DD-PBE0 on HSE06 geometries run on 4H-SiC, nearest-neighbor Ga(Si)–Ti(Si) pair, 4H polytype, charge 0, spin 1/2, on the hexagonal site of Si and the quasi-cubic site of Si, about Cs symmetry, nucleus: C with 4 Si at 1.87 to 1.89 Å, 2.99 Å from the atom with the most spin, mean of 2 alike (remark: probably depends on the cell's size) finished: isotropic ¹³C hyperfine coupling constant = 1.89 MHz, dipolar ¹³C hyperfine coupling constant T (A∥ = a_iso + 2T) = 2.94 MHz, integrated spin magnetization in the atom's Voronoi volume = 0.026 electrons
HSE06 run on C in Fd-3m, Ge on C's site next to O on C's site, charge +1, spin 1/2, about Cs symmetry, nucleus: C with 4 C at 1.48 to 1.55 Å, 1.48 Å from the atom with the most spin, mean of 2 alike finished: isotropic ¹³C hyperfine coupling constant = -26.9 MHz, dipolar ¹³C hyperfine coupling constant T (A∥ = a_iso + 2T) = 1.44 MHz, integrated spin magnetization in the atom's Voronoi volume = 0.000 electrons, s-orbital spin population in the atom's PAW sphere = -0.004 electrons, p-projected spin magnetization within the atom's PAW sphere = -0.015 electrons